DFT results

r2SCAN+rVV10 gives Ra2DyBiO6 (Fm-3m) a reaction energy for O2 evolution of 4.85 eV per molecule and a first-stage gravimetric O2 release capacity of 1.7 %.
r2SCAN predicts that cubic Ba4Bi3NaO12 (Im-3m, #229) has a reaction energy for O2 evolution of 1.61 eV per molecule and a first-stage gravimetric O2 release capacity of 1.3 %.
r2SCAN gives trigonal CrCsO4Rb (P3m1, #156) (remark: the crystal is unstable) a reaction energy for O2 evolution of 4.71 eV per molecule.
r2SCAN predicts that cubic Ba2IrNbO6 (Fm-3m, #225) has a reaction energy for O2 evolution of 3.39 eV per molecule and a first-stage gravimetric O2 release capacity of 1.2 %.
r2SCAN predicts that Sr2NiOsO6 (I4/m) has a reaction energy for O2 evolution of 3.87 eV per molecule and a first-stage gravimetric O2 release capacity of 1.5 %.
r2SCAN gives hexagonal Li2O2 (P63/mmc, #194) a reaction energy for O2 evolution of 0.33 eV per molecule and a first-stage gravimetric O2 release capacity of 34.9 %.
r2SCAN predicts that pyrite-type O2Pb (Pa-3, #205) (remark: the crystal is unstable) has a reaction energy for O2 evolution of 0.20 eV per molecule.
r2SCAN gives double perovskite CrO6SbSr2 (C2/m, #12) a reaction energy for O2 evolution of 5.91 eV per molecule and a first-stage gravimetric O2 release capacity of 7.9 %.
r2SCAN+U gives trigonal Fe3LaO9Sr2 (P-3c1, #165) a reaction energy for O2 evolution of 1.47 eV per molecule and a first-stage gravimetric O2 release capacity of 1.9 %.
r2SCAN gives rhombohedral Ca2O8Pt3 (R-3m, #166) a reaction energy for O2 evolution of 1.76 eV per molecule and a first-stage gravimetric O2 release capacity of 1.3 %.
a search for the first decomposition (r2SCAN), in part estimated by learned potentials predicts that LiTlO2 (Pmc21) has a reaction energy for O2 evolution of 1.78 eV per molecule and a first-stage gravimetric O2 release capacity of 3.9 %.
r2SCAN predicts that orthorhombic K4O4Pb (Cmcm, #63) (remark: the crystal is unstable) has a reaction energy for O2 evolution of 2.36 eV per molecule.
r2SCAN predicts that K2NiF4-type O4Sr2Zr (remark: the crystal is unstable) has a reaction energy for O2 evolution of 11.42 eV per molecule.
r2SCAN gives trigonal CrCsKO4 (P3m1, #156) (remark: the crystal is unstable) a reaction energy for O2 evolution of 4.64 eV per molecule.
r2SCAN+U predicts that tetragonal Fe3O4 (I41/amd, #141) (species: O2, start: crystal) (remark: the crystal is unstable) has a reaction energy for O2 evolution of 5.72 eV per molecule.
a search for the first decomposition (r2SCAN), in part estimated by learned potentials predicts that Ba3Mn2O8 (R-3m) has a reaction energy for O2 evolution of 2.74 eV per molecule and a first-stage gravimetric O2 release capacity of 2.5 %.
r2SCAN gives tetragonal CuNaO4Ra2 (I4/mmm, #139) a reaction energy for O2 evolution of 3.34 eV per molecule and a first-stage gravimetric O2 release capacity of 1.3 %.
r2SCAN gives cubic Ba2O6PaSc (Fm-3m, #225) a reaction energy for O2 evolution of 11.91 eV per molecule and a first-stage gravimetric O2 release capacity of 11.1 %.
r2SCAN predicts that orthorhombic K2O2 (Cmce, #64) has a reaction energy for O2 evolution of 2.44 eV per molecule and a first-stage gravimetric O2 release capacity of 14.5 %.
r2SCAN predicts that monoclinic LaO3Tl (P21/m, #11) (remark: the crystal is unstable) has a reaction energy for O2 evolution of 0.90 eV per molecule.
r2SCAN+U gives orthorhombic BaFe4O11Sr3 (Cmmm, #65) (remark: the crystal is unstable) a reaction energy for O2 evolution of 1.39 eV per molecule.
r2SCAN predicts that monoclinic Cs2K2O4Rh (C2/m, #12) (remark: the crystal is unstable) has a reaction energy for O2 evolution of 4.74 eV per molecule.
r2SCAN predicts that Ba2GdPaO6 (Fm-3m) has a reaction energy for O2 evolution of 11.64 eV per molecule and a first-stage gravimetric O2 release capacity of 1.1 %.
r2SCAN gives triclinic AgO3Ra2 (P-1, #2) (remark: the crystal is unstable) a reaction energy for O2 evolution of 1.13 eV per molecule.